Compound & Symmetry & Case & Method & Remark & Result \\
\hline
(0001) face of wurtzite-structure ZnO after hydroxylation, carrying 5.6 OH bridges per nm² & - & surface Zn atom (bonded to H and 3 O; 1.1 Å below the adsorbate-free surface's top heavy atom) beside reacted SiH3(NiPr2) (split into C6H16NSi (on O) and H (on Zn)), coverage 0.92 per nm² & r2SCAN on r2SCAN+rVV10 geometries & the slab has an unscreened polarization field; other products may be lower & Bader charge on Zn in the ground state 1.07 e; q$_{Bader}$(Zn) with the core hole (hole charge included) 1.66 e \\
bixbyite diindium trioxide & - & ($\mathrm{Mo_{In}}$–$\mathrm{F_{i}}$) defect complex, in its lowest form at each charge & r²SCAN & the supercell may bias an open shell's anisotropy; not checked against measurements & lower bound over defect orientations of the formation energy change per unit tensile biaxial strain in the (001) plane, defect charge 0 -19 meV/%; biaxial strain coefficient of the defect formation energy ((001) plane, tensile positive), highest value over all orientations, charge state 0 -5 meV/%; minimum ∂E$_{form}$/∂ε over orientations, uniaxial tension along [110] with lateral relaxation, charge state 0 -22 meV/%; strain derivative of the defect formation energy for uniaxial stress along [110] (tensile strain positive), charge state 0, maximum over defect orientations 12 meV/% \\
amorphous In-Zn oxide (In:Zn = 1:2) & - & O atom (bonded to 1 In and 3 Zn at 2.00 to 2.20 Å), defect-free, quenched sample 3 & HSE06 on r2SCAN geometries & such values missed their lab check; a learned potential made the glass & C_Q (e²qQ/h) of ¹⁷O -2.99 MHz \\
Si$_{28}$B$_{6}$P$_{4}$O$_{75}$ glass (a borophosphosilicate with Si, B and P in the atomic proportions 14:3:2) & - & reaction B-O + CH3OH → B-OCH3 + H-O of one molecule with one B-O bond, mean over 3 typical bonds & r2SCAN on r2SCAN+rVV10 geometries & barely checked against measurements; the glass is a bond-switching model; probably about 0.2 eV too low, to judge by coupled cluster on molecules; at some sites the attacked bond doesn't fully break; at some sites the energy may include a settling of the glass & reaction barrier measured from the free molecule and the empty glass 1.61 eV \\
CH$_{3}$CH* + O* → CH$_{3}$C* + OH* on Ir(100) & - & - & harmonic transition-state theory on r2SCAN+rVV10//rev-vdW-DF2 & the same calculation in rev-vdW-DF2 missed its lab check on barriers & lg(k$_{rev}$/s⁻¹) at 300 °C, site-normalised, unit coverages 1.3 \\
m-zirconium(IV) oxide & - & $\mathrm{As_{O}}$ defect, on the O site with 3 Zr neighbours at a mean 2.09 Å, net spin 1 μB at charge +2 and 0 μB at charge +1 & HSE & it has rearranged away from the named sites; one charge is never the lowest (negative U); such values missed their lab check & PL FWHM (0 K, electron capture, initial charge +2) 0.42 eV \\
C on O's site with added H near the interface of amorphous SiO2 on β-Ga2O3(-201) & - & 3.2 Å into the β-Ga2O3 from interface 1 & r²SCAN & one site in one model; includes a wider rearrangement of the stack; an unsure charge correction; the passivant doesn't stay bonded at the defect; its depth differs with its charge; not checked against measurements & binding energy of H relative to a free H atom (positive if bound), charge state +5 before and after binding 4.74 eV; binding energy (positive if bound) relative to a free H atom (Fermi level at mid-gap of β-Ga2O3) 4.62 eV \\
gas-phase ion-pair formation e⁻ + Cr(CO)4(SMe2) → Cr(CO)3(SMe2)⁻ + CO⁺ + e⁻ & - & - & PBE0-D3(BJ)//ωB97X-D3(BJ) & not checked against measurements; the double hybrid and the other functionals disagree & thermodynamic threshold energy at 0 K 14.72 eV \\
Ru(dmbd)(CO)3 adsorbed on Ru(10-15) precovered with 5.9 O per nm² & - & 1.69 nm² cell, dmbd: 2,3-dimethylbutadiene & optB88-vdW//rev-vdW-DF2 & the same calculation in rev-vdW-DF2 missed its lab check on clean surfaces; it may split as it lands; the search may have missed a lower arrangement of the layer; it binds differently on the clean surface & E$_{ads}$ − E$_{ads}$(clean surface), positive if weaker 1.54 eV \\
amorphous indium zinc oxide with an atomic In:Zn ratio of 1:5 & - & O atom (bonded to 1 In and 3 Zn; 3.73 Å from the defect) at interstitial H (charge +1; as a hydroxyl; nearest metals Zn at 2.3 Å, Zn at 2.4 Å, Zn at 2.5 Å, Zn at 2.5 Å and Zn at 2.8 Å) & r²SCAN & such values missed their lab check; a learned potential made the glass & C_Q (e²qQ/h) of ¹⁷O 2.47 MHz; η (EFG) 0.48 \\
elemental rhodium (Rh) & Fm-3m & C_i-F_Rh defect pair (F off-center), 108-site supercell & PBEsol on rescaled r2SCAN geometries & not checked against measurements; may include binding to the vacancy beside F & binding energy (most stable structure identified, positive for attraction and negative for repulsion) 0.425 eV \\
monoclinic gallium sesquioxide & - & ($\mathrm{In_{Ga}}$–$\mathrm{Mg_{Ga}}$) defect complex, charge -1, on the Ga site with 6 O at 1.94 to 2.07 Å, atom: O with 2 Ga at 1.84 to 2.01 Å, 1 Mg at 2.07 Å and 1 In at 2.17 Å, 2.1 Å from the defect & r2SCAN ΔSCF & such values missed their lab check & O 1s BE shift referenced to the same crystallographic site in the pristine host -0.71 eV; ΔE$_{B}$(O 1s) relative to the perfect-crystal O site average -0.61 eV; O 1s initial-state CLS vs. the equivalent site in defect-free bulk -0.87 eV; final-state term of the O 1s CLS (referenced to the equivalent site in the defect-free bulk) 0.16 eV \\
amorphous indium gallium oxide with an atomic In:Ga ratio of 1:5 & - & O atom (neighbours Ga at 1.85 Å (which has 5 O), Ga at 1.87 Å (4 O), In at 2.16 Å (5 O)), defect-free, quenched sample 6, 1 eV broadening, energy scale calibrated to ZnO's measured peak & r2SCAN with half a core hole & such values missed their lab check; a learned potential made the glass & E$_{onset}$ (O K-edge, σ = 0.25 Mb) 533.05 eV; centre of gravity of the oxygen K-edge X-ray absorption spectrum over 528–548 eV 539.15 eV; O K-edge XAS peak position (1st of 3 peaks) 535.0 eV; energy of the 2nd of 3 maxima in the oxygen K-edge X-ray absorption spectrum 537.4 eV; photon energy at the 3rd of 3 O K-edge absorption maxima 545.2 eV \\
polar orthorhombic (Pca21) HfO$_{2}$ with La on 12.5% of the cation sites and compensating vacancies on 3.12% of the O sites, with the dopants filling adjacent cation planes in turn, normal to the polar phase's b axis & - & stress-free, Hf28La4O62 cell, uniform polarization reversal with the polar and spacer layers swapping roles & GGA-PBEsol & not checked against measurements & polarization switching barrier 56.5 meV per formula unit; ΔE between final and initial polarization states, E$_{final}$ − E$_{initial}$, with dopants kept on their original sites 29.7 meV per formula unit; half of the polarisation reversal 2P_s along the c-axis 40.3 μC cm⁻² \\
the reaction Ru(dmbd)(CO)3* → Ru(CO)3* + dmbd* on Al/Ru-terminated RuAl(110) & - & dmbd: 2,3-dimethylbutadiene & optB88-vdW//rev-vdW-DF2 & the same calculation in rev-vdW-DF2 missed its lab check; only an estimate, as no saddle converged & activation barrier relative to the adsorbed reactant 1.21 eV; energy of the activated complex relative to the reactant in the gas phase -1.61 eV \\
freestanding rutile-type TiO$_{2}$ (P42/mnm) nanosheet with (110) faces and a thickness of 6 cation layers & - & 2×1 cell, bare, doped with 1 Ba for Ti and 1 O vacancy per 38 Å² cell, dopants in the outermost cation layer & LDA on r2SCAN+rVV10 geometries & not checked against measurements & solution energy (taking up rock-salt BaO and giving off rutile TiO2) -0.856 eV per Ba; doping-induced shift of the dopant-side vacuum level relative to the far-side vacuum level -1.16 eV \\
a-In–Ga–Zn–O with cation ratio In:Ga:Zn = 5:1:3 & - & O atom (bonded to 2 In, 1 Ga and 1 Zn; 3.23 Å from the defect) at interstitial H (charge -1; as H on metal; nearest metals In at 1.8 Å, In at 1.9 Å, Zn at 2.8 Å, Ga at 2.9 Å and Zn at 3.2 Å) & r²SCAN & such values missed their lab check; a learned potential made the glass; usually not the lowest form at this charge & C_Q (e²qQ/h) of ¹⁷O 2.34 MHz; η (EFG) 0.26 \\
perovskite BaZrO$_{3}$ with 2 La substituting for Ba and 1 Ba vacancy per 8 formula units & - & lowest arrangement found, stress-free, space group Pm, pseudocubic axes a ≤ b ≤ c & PBEsol on r2SCAN+rVV10 geometries & not checked against measurements & mean Z*$_{aa}$(La) 3.95 e; average Born effective charge of La along the b axis 4.35 e; average Born effective charge of La along the c axis 4.03 e; mean Z*$_{aa}$(Ba) 2.68 e; average Born effective charge of Ba along the b axis 2.71 e; average Born effective charge of Ba along the c axis 2.74 e \\
alpha-quartz silicon(IV) oxide & P3$_{2}$21 & ($\mathrm{P_{Si}}$–$\mathrm{V_{Si}}$) defect complex, net spin 2 μB at charge +1 and 1 μB at charge 0 & r²SCAN & from an extrapolated curve; such values missed their lab check & Franck–Condon relaxation energy in charge state +1 after a vertical transition from charge state 0 1.93 eV; Franck–Condon relaxation energy in charge state 0 after a vertical transition from charge state +1 4.26 eV \\
aqueous cleavage of the Sn-O bond of Sn(CH3)(OH)2-OSn(OH)2CH3 (a cluster model of a tin-oxo resist) by H2O2 (keeping its O-O bond) & - & 3 further explicit waters, etchant at 1 mol/L, a path on which the metal first binds the new group & r2SCAN-D4/SMD//B3LYP-D4 & this method missed its lab check; the metal has fewer neighbors than in many solids, so may react far more easily than its film; the metal may hold too few waters; ωB97M-V's barriers on metals are below measured ones; forms with a further bridge, which can be much lower, were left out & effective activation Gibbs energy at 25 °C (maximum rise above the lowest preceding minimum, reactants included) 17.5 kJ/mol; log10(k$_{Eyring}$/s⁻¹) per bond at 25 °C with 1 mol/L etchant 9.7 \\
reaction Al(Me-amd)(CH3)* → Al(CH3)* + Me-amd* on Al/Cu-terminated η2-CuAl(001) (axes b < c < a) & - & Me-amd: N,N'-dimethylacetamidinate & RPBE//rev-vdW-DF2 & this method puts whole depositions too far uphill & reaction energy at infinite separation of the adsorbed species 0.01 eV \\
nickel monosilicide (NiSi) & Pnma & antimony diffusion by exchange with a vacancy, on Si's site, paired with a vacancy of Si, axes b < a < c, rich limits set by the pure elements or spontaneous vacancies, ignoring other compounds & r²SCAN & this method missed its lab check; an upper bound; diffusion in real samples may be far faster & Ni-rich activation energy for diffusion via equilibrium vacancies 1.67 eV; Si-rich activation energy for diffusion via equilibrium vacancies 2.62 eV \\
hafnium zirconate (HfZrO$_{4}$) & Pc & $\mathrm{C_{O}}$ defect, on the O site with 2 Hf + 2 Zr neighbours at a mean 2.19 Å, and after taking an electron on the O site with 2 Hf + 2 Zr neighbours at a mean 2.19 Å, net spin 0 μB at charge +4 and 1 μB at charge +3, in a metastable form at charge +3 & HSE & it has rearranged away from the named sites; the host also self-traps holes; such energies were too low in their lab check & classical (Franck-Condon) emission energy for radiative hole capture at charge +3 2.95 eV \\
SiH3SiH2SiH2 adsorbed on Si-terminated tetragonal MoSi2(112) precovered with 3.6 (Cp) per nm² & - & 1.65 nm² cell & rev-vdW-DF2 & the layer rearranges into a higher form than its reference, and a lower one may exist; the search may have missed a lower arrangement of the layer & nearest-neighbour distance from adsorbate Si to surface Si 2.40 Å; max. Si-H bond length (adsorbate) 1.50 Å; longest silicon-silicon bond length in the adsorbate 2.38 Å \\
InAl$_{3}$As$_{4}$ & P-43m & $\mathrm{Mg_{i}}$ defect, an ordered alloy, in the growth that favours it most, with chemical potentials relative to the elements of -0.8 eV for Mg & r2SCAN with HSE06 band edges & a lower state may be missing; the guest may have taken a host atom's site; not checked against measurements & defect formation energy ΔH$_{D}$,q (q = 0, E$_{F}$ = E$_{V}$) 3.12 eV \\
a-In–Ga–Zn–O with cation ratio In:Ga:Zn = 2:1:1 & - & In atom (neighbours O at 2.02, 2.11, 2.17, 2.17 and 2.39 Å; nearest metal In at 3.14 Å; 4.36 Å from the defect) at an O vacancy with one H 3.4 Å away (charge 0; as H on metal; the missing O was bonded to 3 In and 1 Zn; the metals nearest to the vacant site are Ga at 1.7 Å, In at 1.8 Å, In at 2.3 Å, Zn at 2.9 Å and In at 3.6 Å) & LAK on r2SCAN geometries & a learned potential made the glass; this form is never the stable one in HSE06 & s-orbital spin population in the atom's PAW sphere 0.004 electrons; α minus β p-electron population in the atom's PAW sphere 0.001 electrons; d-orbital spin population in the atom's PAW sphere 0.000 electrons \\
reaction of the SiGe model cluster GeH$_{2}$(OH)-SiH$_{3}$ with OH⁻ and N(CH$_{3}$)$_{4}$⁺ in water that breaks the Ge–Si bond & - & 3 further explicit waters, etchant at 1 mol/L, its parts already together, associative path & ωB97M-V/SMD//B3LYP-D4 & this method missed its lab check; ωB97M-V's barriers for Ge and SiGe are far above those from measured etch rates & gas-phase electronic term ΔE‡_gas of the Gibbs energy of activation at 25 °C -56.3 kJ/mol; implicit solvation term in ΔG‡ (25 °C) 74.7 kJ/mol; ΔZPVE term in ΔG‡ (25 °C) 10.8 kJ/mol; ΔH‡_thermal (25 °C, excl. ZPE) -0.5 kJ/mol; contribution of the entropy of activation to ΔG‡ at 25 °C (−TΔS‡) 54.2 kJ/mol \\
α-aluminum(III) oxide & - & ($\mathrm{Hf_{Al}}$–$\mathrm{Si_{Al}}$) defect complex, charge -1, spin 1/2, about C3 symmetry, nucleus: Hf with 6 O at 1.99 to 2.22 Å, part of the defect, 2.66 Å from the atom with the most spin & HSE & this charge is never the stable one; the isotropic part lacks core polarization & smallest-magnitude principal value of the ¹⁷⁷Hf hyperfine tensor 27.0 MHz; intermediate-magnitude principal value of the ¹⁷⁷Hf hyperfine tensor 27.0 MHz; largest-magnitude principal value of the ¹⁷⁷Hf hyperfine tensor 31.9 MHz \\
bare GaAs(110) & - & band of the As-Si stretch of Si bonded to As and three C (one mode per cell) at the reacting site after the step SiMe3(NMe2) → SiMe3* + NMe2*, 1.4 nm² cell & rev-vdW-DF2 & the product may have lower forms & band position (harmonic approximation) 323 cm-1 \\
β-Si$_{3}$N$_{4}$(0001) surface terminated with 6.0 NH$_{2}$ and 6.0 NH per nm² & - & band of the scissor of NH2 bonded to Si (2 modes per cell) at the reacting site after the step N-H* + RuCp2 → N-Ru(C5H5)* + CpH, 1.5 nm² cell & GGA-PBEsol & not checked against measurements; the product may have lower forms; rough, from few k-points & infrared intensity per cell, sum of the two in-plane polarizations 3.5 km/mol \\
polar orthorhombic (Pca21) ZrO2 with Ge on 3.12% of the cation sites and Sn on 3.12% of the cation sites & - & stress-free, one quasi-random Zr30GeSnO64 cell, uniform polarization reversal with the polar and spacer layers swapping roles & DFT-LDA & the same calculation in r2SCAN+rVV10 missed its lab check; real films switch at far lower fields & intrinsic coercive field from the maximum slope of the switching path, forward 8.3 MV/cm; E$_{c}$ (intrinsic, max. path slope, backward) 8.2 MV/cm \\
a-In–Ga–Zn–O with cation ratio In:Ga:Zn = 4:1:1 & - & In atom (neighbours O at 2.10, 2.13, 2.14 and 2.18 Å; H at 1.92 Å; nearest metal In at 3.16 Å; 1.92 Å from the defect) at an O vacancy holding one H (charge +1; as H on metal; the missing O was bonded to 3 In and 1 Zn; nearest metals In at 2.2 Å, In at 2.3 Å, Zn at 2.5 Å, In at 2.6 Å and Ga at 3.3 Å) & r2SCAN ΔSCF & not checked against measurements; a learned potential made the glass; without the cell's charged background, about 0.2 eV higher per unit of positive charge & XPS chemical shift ΔE$_{b}$ of the In 3d level relative to its mean in the defect-free film 0.35 eV \\